Computed values

crystal	symmetry	functional	remark	Sr$_2$Pd$_2$Ag–Ba$_2$Pd$_2$Ag mixing energy (Immm endmembers as reference) [meV per atom]
Ba3SrPd4Ag2	C2	vdW-DF-cx	doubtful: it includes the strain energy of another functional's geometry	2.353